ScSb3Te6 [P21/m] by HSE06 → theoretical minimum direct band gap 0.70 eV